Simulation summary

1. tetragonal SrRbCl₂Br(100) surface [P4/mbm, no. 127], 11.4 Å thick film: sX-LDA (remark: doubtful: it includes the strain energy of another functional's geometry) surface energy σ 0.28 J m-2
2. tetragonal YLa₂Mg(100) surface [I4̄m2, no. 119], 9.9 Å thick film: HSE06 hybrid DFT calculated E_gap 0.00 eV
3. AlCu₂Mn Heusler alloy(110) surface [Fm3̄m, no. 225], 4.1 Å thick film: DFT (PBEsol) density of states within about 0.2 eV of the Fermi energy 0.546 states/eV per atom, highest spin magnetic moment among all atomic sites 3.822 Bohr magnetons
4. orthorhombic Ni₂W(110) surface [Immm, no. 71], 8.5 Å thick film: HSE06 hybrid DFT calculated E_gap 0.00 eV
5. orthorhombic Zn₂HgPbTe₄ [Pmm2, no. 25], neutral Te self-interstitial, periodic cell with 32 atoms: r2SCAN meta-GGA maximum displacement of a host atom from its unrelaxed position 1.708 Å
6. tetragonal ZnCdTe₂ [P4̄m2, no. 115], neutral Cd-on-Te antisite (next to 4 Cd), periodic cell with 32 atoms: r2SCAN meta-GGA calculated HOMO-LUMO gap 0.000 eV
7. monoclinic Zn₂Cu₄Si₂S₆TeSe [Pm, no. 6]: vdW-DF3-opt1 (remark: doubtful: it includes the strain energy of another functional's geometry) mixing energy relative to Cu₂ZnSiS₃Te and Cu₂ZnSiS₃Se in the Cc structure -0.079 meV per atom
8. CdZn3O4 [R-3m]: DFT (PBEsol) stiffness matrix element C13 126.3 GPa, stiffness matrix element C33 280.6 GPa, stiffness matrix element C44 57.75 GPa, isotropic Poisson ratio (VRH) 0.346
9. Ca3CdZn2N2As2 [Pm]: PET-MAD-S 1.6 (machine-learned potential) highest Gamma-point phonon wavenumber of the calculated cell 608.9 1/cm
10. GaPt₃, (101) thin film, thickness of about 9 Å, with substitution of the outermost Pt by Co: HSE06 hybrid DFT density of states within about 0.2 eV of the Fermi energy 0.263 states/eV per atom, spin polarisation of the electronic states near the Fermi level -20.82 %, highest spin magnetic moment among all atomic sites 2.399 Bohr magnetons
11. orthorhombic CdMgO₂(010) surface [Pmmn, no. 59], 6.7 Å thick film: HSE06 hybrid DFT average nearest-neighbor distance 2.170 Å, separation of the film's two opposite outermost atomic planes 4.638 Å, shortest interatomic distance 2.088 Å
12. trigonal Pd₁₂Ti₃Zr [P3̄m1, no. 164]: HSE06 hybrid DFT formation energy per atom -0.83 eV/atom